formula  case  functional  remark  Gibbs energy barrier at 25 °C (largest rise from the reactants or any minimum reached first) [kJ/mol]  log10 of the Eyring rate per bond in s⁻¹ (25 °C, 1 mol/L of etchant)
F⁻ attack on a Si(CH3)3-NHSiH3 cluster representing SiCN with Si–N bond rupture in aqueous medium  direct mechanism with no adduct intermediate, 3 additional explicit waters, etchant concentration 1 mol/L  ωB97M-V/C-PCM//B3LYP-D4  this method missed its lab check; ωB97M-V's Si-N barriers are far below those from measured etch rates  112.2  -6.9
the aqueous cleavage of the Si-O bond of Si(OH)3-OH by NH3  3 further explicit waters, etchant at 1 mol/L, associative path  LC-ωPBE-D3(BJ)/SMD//B3LYP-D4  this method missed its lab check  108.0  -6.1